DFT-r2SCAN predicts that Ca2GaSbO6 in R-3 has a net moment of 0.00 μB per atom.